Computed values

Compound, System, Theory, Remark, Formation energy at the electrode's Fermi level (against hcp Ti) [eV]
a Ti vacancy in a stack of amorphous HfO2 between TiN(001) electrodes, "in the electrode's outer plane at interface 1, at a site bonded to 5 N + 1 O, 8.6×10¹³ per cm²", PBEsol, one site in one model; not checked against measurements, 4.69